LaYCo₂C₂ (space group P4₂/mcm, no. 132) by PBEsol+DMFT at 600 K with a fixed double counting, paramagnetic → DMFT bandgap E_g in the PM phase 0.0 eV, m*/m_DFT from DMFT 2.49, Sommerfeld parameter γ per f.u. in dynamical mean-field theory (DMFT) 42.1 mJ/(mol K²), maximum DMFT instantaneous local moment √⟨m_z²⟩ 1.56 μ_B, largest long-lived local moment along one axis in paramagnetic DMFT 0.73 μ_B
Al₂HfS₅ (space group I-4m2, no. 119) by r²SCAN+rVV10 → enthalpy of formation -1.45 eV/atom